Compound, Symmetry, System, Functional, Remark, Magnetic moment [μB per atom]
NdGa3, Pm-3m, biaxially strained by -0.8% in the (001) plane, WC, -, 0.00
CrP2, P6/mmm, -, SCAN, not the ground state, 0.96
Sc2TiFeO6, Amm2, -, r²SCAN, -, 0.40
SrCaFe2O6, P4/mmm, biaxially strained by +1.5% in the (100) plane, GGA-PBE, -, 0.71
MnPO4, Cmcm, -, r²SCAN, -, 0.67
CuFeZr2O6, R3, -, PBE+U, -, 0.50
La2ScFeO6, Pm, -, WC, -, 0.43
SrMnO3, I4/mcm, -, GGA-PBEsol, -, 0.00